Calculated properties

Within r²SCAN+rVV10, Th2AgZn3 in Pmm2 is found to have a total magnetic moment per atom of 0.0 μB per atom. Within r²SCAN+rVV10, Zr10In3Sn3 in P-62m is found to have a ΔHf of -0.5 eV/atom. Within r²SCAN, the (102) surface plane of ordered CoGa0.5Al0.5 in P4/mmm is found to have a vacuum work function of 4.6 eV. ordered CdTe0.25Se0.75 in Pmm2 was studied in r²SCAN, where its average volume per atom equals 30 Å3/atom. Rb2GeTe5 in I4/mcm was studied in r²SCAN, where its average volume per atom equals 37 Å3/atom. Mo7CS16 in Cm was studied in r²SCAN+D4, where its crystal density equals 4.58 g/cm³ and its ΔE vs. competing phases equals 199 meV atom⁻¹. ScZrNi2Sn2 in R3m was studied in r²SCAN, where its K0 equals 116 GPa. Within HSE06, K3BiSe3 in P213 is found to have a calculated direct band gap of 2.88 eV. VCoAs in Pnma was studied in r²SCAN, where its K0 equals 171 GPa. Ca2Ag3 in Cmce was studied in r²SCAN, where its total magnetic moment per atom equals 0.0 μB per atom. Within the study of adsorption in BEEF-vdW (on RPBE's structures), the (001) surface plane of stannite-type Cu2CdGeTe4 is found to have a Bayesian error estimate σ for the adsorption energy of hydrogen (BEEF-vdW) of 0.16 eV. Within HSE06, Mg2Nb2O7 in P21/c is found to have a calculated VBM–CBM gap of 5.5 eV.